{"compound": "AcVO4", "space_group": "Pna21, orthorhombic", "method": "DFT (r2SCAN)", "volume [Å³/atom]": 14}
{"compound": "Nb3Co2Au3", "space_group": "P4/mmm, tetragonal", "method": "DFT (r2SCAN)", "bulk modulus [GPa]": 170}
{"compound": "InNHBr", "space_group": "Pmn21, orthorhombic", "method": "HSE06+D3", "calculated band gap [eV]": 2.6}
{"compound": "Zn3SeS2", "space_group": "I-4m2, tetragonal", "method": "hybrid DFT (HSE06)", "calculated band gap [eV]": 2.9}